DFT-r2SCAN predicts that LiNa$_{5}$O$_{2}$Se in P4/mmm has a net magnetic moment of 0.00 μB/atom.
DFT-r2SCAN predicts that COs$_{5}$Re$_{2}$ in P$\bar{6}$m2 has a net magnetic moment of 0.00 μB/atom.
DFT-r2SCAN gives LuAlCO in P63mc a net magnetic moment of 0.00 μB/atom.
r²SCAN+rVV10 predicts that Cl$_{2}$Si in Pnma has a net magnetic moment of 0.00 μB/atom.
r²SCAN+D4 predicts that ClF$_{4}$NO in I4/m has a net magnetic moment of 0.00 μB/atom.
DFT-r2SCAN predicts that alpha-BLi$_{3}$N$_{2}$ has a net magnetic moment of 0.00 μB/atom.
DFT-r2SCAN predicts that PrCd2 in P6/mmm (remark: 4f moments left out) has a net magnetic moment of 0.00 μB/atom.
r²SCAN+rVV10 gives CrNiO$_{4}$ in P2/c a net magnetic moment of 0.00 μB/atom.
DFT-r2SCAN predicts that NaDyTi2O6 in P21/m (remark: 4f moments left out) has a net magnetic moment of 0.00 μB/atom.
DFT-HSE06 predicts that As$_{2}$GeK$_{2}$O$_{6}$ in R$\bar{3}$m has a net magnetic moment of 0.00 μB/atom.
DFT-r2SCAN predicts that Ti2BeAlB in Immm has a net magnetic moment of 0.00 μB/atom.
optB86b-vdW predicts that BrCa$_{2}$F$_{2}$ in I4/mmm has a net magnetic moment of 0.00 μB/atom.
DFT-r2SCAN gives P$_{2}$Ru$_{2}$Yb in I4/mmm a net magnetic moment of 0.00 μB/atom.
DFT-r2SCAN predicts that BNaO$_{5}$Zn$_{3}$ in P1 has a net magnetic moment of 0.00 μB/atom.
DFT-r2SCAN gives CsGeIO$_{6}$ in P312 a net magnetic moment of 0.00 μB/atom.
DFT-r2SCAN gives GaSnSr$_{2}$ in Amm2 a net magnetic moment of 0.00 μB/atom.
DFT-r2SCAN gives spinel MgSc$_{2}$Te$_{4}$ a net magnetic moment of 0.00 μB/atom.
DFT-r2SCAN predicts that H$_{3}$Rh$_{2}$ in P$\bar{3}$m1 (remark: the magnetic order is undecided) has a net magnetic moment of 0.00 μB/atom.
r²SCAN+rVV10 gives Cl$_{3}$GeTl in P2$_{1}$/m a net magnetic moment of 0.00 μB/atom.
DFT-r2SCAN predicts that P$_{2}$RuTi in P$\bar{6}$m2 has a net magnetic moment of 0.00 μB/atom.
DFT-r2SCAN predicts that Ni6Ga2B in Fm-3m has a net magnetic moment of 0.00 μB/atom.
DFT-r2SCAN predicts that GaAlH6 in R-3 has a net magnetic moment of 0.00 μB/atom.
DFT-r2SCAN gives LuOs2Ge2 in I4/mmm a net magnetic moment of 0.00 μB/atom.
DFT-PBEsol predicts that ordered La$_{3}$In$_{0.5}$Ga$_{0.5}$ in P4/mmm has a net magnetic moment of 0.00 μB/atom.
DFT-PBEsol gives As$_{2}$GeHf$_{3}$Ru$_{3}$ in P$\bar{6}$2m a net magnetic moment of 0.00 μB/atom.
DFT-r2SCAN gives CsInO$_{2}$ in I$\bar{4}$2d a net magnetic moment of 0.00 μB/atom.
DFT-r2SCAN gives Ca$_{2}$InTl$_{3}$ in P$\bar{3}$m1 a net magnetic moment of 0.00 μB/atom.
r²SCAN+rVV10 predicts that Bi$_{2}$IS in R$\bar{3}$m has a net magnetic moment of 0.00 μB/atom.
r²SCAN+rVV10 gives LiTe$_{2}$Tl in I$\bar{4}$2d a net magnetic moment of 0.00 μB/atom.
DFT-r2SCAN gives Cu$_{2}$Ga$_{5}$Tl in P4/nmm a net magnetic moment of 0.00 μB/atom.
r²SCAN+rVV10 gives AuBi$_{2}$Sm in P4/nmm (remark: 4f moments left out) a net magnetic moment of 0.00 μB/atom.
r²SCAN+rVV10 predicts that ClNbO$_{4}$ in Pnc2 has a net magnetic moment of 0.00 μB/atom.